We ran r2SCAN on the (001) surface of La2BiCuS5 [Pnma] (ending in Cu over S) and found that its displacement of surface copper atoms away from the middle of the slab is -0.70 Å. We ran r2SCAN on Mg2SeS(10-11) [R-3m, rhombohedral] (terminated by a half layer of Se, with Mg beneath, from the bulk band edges) and found that its electron affinity (EA) is 3.27 eV.